r2SCAN run on Zn4Rh2GeSi (P-6m2), neutral Ge self-interstitial, 32-atom cell, from the pure elements finished: formation enthalpy = 2.16 eV
HSE06 run on InAl5Mn2Ba2 (I4/mmm) finished: K_0 = 73 GPa
PET-OMAD-S (machine-learned potential) run on SnAg2GeTe4 (Fmm2), neutral H interstitial, 32-atom cell, from the pure elements (remark: doubtful: it relaxed to a cell whose proportions differ from the given one's by over 8%) finished: formation enthalpy = 0.43 eV
r2SCAN0 run on Cu4ZnCdSn2S8 (C2) (remark: doubtful: it includes the strain energy of another functional's geometry) finished: excess enthalpy over a mechanical mixture of I-4 Cu2ZnSnS4 and I-4 Cu2CdSnS4 = 3.985 meV atom⁻¹
HSE06 run on Zr2Ta2MoC5 (C2/m), neutral Zr vacancy, 30-atom cell finished: DOS near E_F (about ±0.4 eV) = 0.223 states/eV per atom
r2SCAN run on SnTi4SiN2 (P-6m2) finished: lattice parameter a = 3.047 Å, unit-cell parameter c = 13.22 Å
r2SCAN run on Sr2MgGa3Al4 (C222), Ba substituting for Sr, 1 in 6 finished: DOS near E_F (about ±0.4 eV) = 0.242 states/eV per atom
HSE06 run on WSr3O6 (R-3), W-site Te (site 1 of 2), 1 in 4 finished: calculated largest energy gap near the Fermi level = 4.764 eV, calculated occupied-unoccupied gap = 4.764 eV
PET-OMat-S (machine-learned potential) run on VNi6Ge6 (P6/mmm), (10-11) surface, 11.3 Å film finished: specific surface energy = 1.16 J/m²
r2SCAN run on Ga3ZnCa (I-4m2) finished: DOS near E_F (about ±0.4 eV) = 0.205 states/eV per atom
MS0 run on AlMnV4 (P4/mmm), vanadium-site Zr (next to 4 Al, 1 Mn and 9 V), 1 in 16 finished: DOS near E_F (about ±0.4 eV) = 1.010 states/eV per atom
HISS run on Cu5AgP (P4/mmm), neutral Ag vacancy, 28-atom cell finished: DOS near E_F (about ±0.4 eV) = 0.229 states/eV per atom
PET-OMat-S (machine-learned potential) run on GaIr2TiLa (I-4m2) finished: lowest Γ-point phonon frequency excluding acoustic modes (imaginary reported as negative) = 81.32 1/cm
rev-vdW-DF2 run on SnIrZr (P-62c) finished: DOS near E_F (about ±0.4 eV) = 0.383 states/eV per atom
rev-vdW-DF2 run on (10-10) Al3Rh2 surface (P-3m1), 10.8 Å film (remark: doubtful: it includes the strain energy of another functional's geometry) finished: specific surface energy = 2.04 J/m²
PET-OMat-S (machine-learned potential) run on Al5Co (I4/mcm), Co-site Mn, 1 in 4 finished: substitution energy E_sub = 0.96 eV